First-principles data

Ca3Cd(CO3)4 in R32 was studied in DFT (r2SCAN), where its m* of holes parallel to the (001) plane equals 11 m0 and its c-axis hole effective mass equals 27 m0.
The Mössbauer signal from 119Sn nuclei in Al$_{3}$Ba$_{2}$MgSn$_{4}$ in P$\bar{4}$m2 was studied in DFT (r2SCAN), where its average isomer shift relative to CaSnO$_{3}$ or SnO$_{2}$ equals 2.03 mm/s.
Within DFT (r2SCAN), LaFeSi2 in R-3m is found to have an ε$_{2}$^inter(0.5 eV) of 47, an ε$_{2}$^inter(0.75 eV) of 36, an ε$_{2}$^inter(1 eV) of 34, an ε$_{2}$^inter(1.25 eV) of 23, an ε$_{2}$^inter(1.5 eV) of 20 and an ε$_{2}$^inter(2 eV) of 13.
α-BaZr(PO4)2 in C2/m was studied in r2SCAN shifted to the HSE06 gap, where its static refractive index n(0) equals 1.68, its ε$_{∞}$ equals 2.81, its optical constant n at 589 nm equals 1.69, its birefringence in the long-wavelength limit equals 0.042, its birefringence value (Δn) at λ = 589 nm equals 0.045 and its Abbe number equals 54.
orthorhombic perovskite lanthanum scandate was studied in DFT (r2SCAN), where its average Bader volume of La equals 18.1 Å3, its average Bader volume of Sc equals 8.1 Å3 and its average Bader volume of O equals 13.5 Å3.
BeLi$_{2}$O$_{4}$Pb in I$\bar{4}$ was studied in DFT (r2SCAN), where its formation energy equals -1.9 eV per atom.
Within r2SCAN+rVV10, C$_{12}$H$_{16}$N$_{2}$O$_{4}$ in P2$_{1}$/c is found to have an average Bader volume of C of 8.9 Å3, an average Bader volume of H of 5.1 Å3, an average Bader volume of O of 15.9 Å3 and an average Bader volume of N of 13.6 Å3.
Within DFT (r2SCAN), Ag$_{2}$KO$_{6}$Se$_{2}$ in P$\bar{1}$ is found to have a formation energy of -0.8 eV per atom.
CoCu$_{2}$S$_{8}$Ti$_{3}$ in R$\bar{3}$m was studied in DFT (r2SCAN), where its occupation n_3p per S atom equals 4.7 and its occupied S 3p band center relative to the Fermi level equals -3.98 eV.
Within r2SCAN+U, FeNb$_{2}$O$_{6}$ (iron(II) niobate) in P4$_{2}$/mnm is found to have an occupation n_3d per Fe atom of 6.1, a DOS-weighted average of E − E$_{VBM}$ over occupied Fe 3d states of -3.40 eV, an occupation n_4d per Nb atom of 2.5, a DOS-weighted average of E − E$_{VBM}$ over occupied Nb 4d states of -5.26 eV, an occupation n_2p per O atom of 4.9 and a DOS-weighted average of E − E$_{VBM}$ over occupied O 2p states of -3.92 eV.
Within DFT (r2SCAN), V12Cr in R-3m is found to have a smallest vanadium–vanadium separation d$_{min}$ of 2.27 Å and a NN V–Cr separation of 2.39 Å.
Within DFT (r2SCAN), CrGe (chromium monogermanide) in Amm2 is found to have a theoretical E$_{gap}$ of 0.0 eV.
Br$_{5}$Rb$_{4}$Tl in I4/m was studied in r2SCAN+rVV10 shifted to the HSE06 gap, where its E$_{onset}$ (direct absorption, α = 1/μm) equals 4.65 eV, its theoretical optical absorption onset relative to E$_{g}$ equals 0.01 eV, its E$_{onset}$ (direct absorption, α = 10/μm) equals 4.65 eV, its optical absorption coefficient for vertical transitions at a wavelength of 589 nm equals 0.00 per μm and its ideal solar conversion efficiency of a 0.5 micron thick PV cell without phonon-assisted absorption equals 0.0 %.
Cl$_{5}$Na$_{4}$Tl in Immm was studied in r2SCAN+rVV10, where its volume equals 24 Å3/atom.
Within DFT (r2SCAN), H$_{8}$MnRb$_{3}$ in P6$_{3}$mc is found to have a magnetization of 0.12 T.
C$_{7}$H$_{8}$N$_{2}$O$_{3}$S in P$\bar{1}$ was studied in r2SCAN with spin–orbit coupling, where its VB spin splitting equals 0.00 meV, its spin-splitting coefficient α$_{VB}$ equals 0.00 eV Å, its conduction band spin-splitting energy equals 0.00 meV and its CB spin-splitting coefficient α equals 0.00 eV Å.
Within DFT (r2SCAN), Mo$_{4}$Sc$_{2}$Si$_{5}$ in Ibam is found to have an unscreened plasma energy of the conduction electrons of 2.38 eV, a smallest eigenvalue of the unscreened plasma frequency tensor of 1.59 eV, a lowest plasmon energy of 19.90 eV, a percentage of solar radiation absorbed by an opaque slab of 48 %, a visible light transmission (VLT) through a 10 nm film of 19 % and a width of the photon-energy range with hyperbolic dispersion of 0.00 eV.
Within DFT (r2SCAN), C$_{2}$SbSc$_{4}$Te in P$\bar{6}$m2 is found to have a bare plasma frequency ω$_{pl}$ of 3.67 eV, a r.m.s. Fermi speed of 5.55 ×10⁵ m/s, a λ × ρ$_{0}$ of 24.3 ×10⁻¹⁶ Ω m², a lowest free-carrier plasma energy of 0.40 eV, a maximum plasma frequency of 4.48 eV and an electrical resistivity times electron mean free path (ρ·λ) for transport along the best axis of 16.4 ×10⁻¹⁶ Ω m².
C$_{2}$PtU$_{2}$ in I4/mmm was studied in DFT (r2SCAN), where its bulk modulus K equals 159 GPa.
Within DFT (r2SCAN), BaGaNpO$_{6}$ in P312 is found to have a formation energy of -2.6 eV per atom.
La$_{3}$RhSn$_{2}$ in Pnma was studied in hybrid DFT (HSE06), where its theoretical E$_{gap}$ equals 0.0 eV.
CaP$_{3}$Pd$_{10}$ in Fm$\bar{3}$m was studied in DFT (r2SCAN), where its formation energy equals -0.6 eV per atom.
Within DFT (r2SCAN), La2NiRh2 in Cmce is found to have a formation energy of -0.6 eV per atom.
Within r2SCAN+rVV10, C5H4CoNO3P in No. 14 is found to have a mean local plus induced spin moment per Co atom of 3 μB.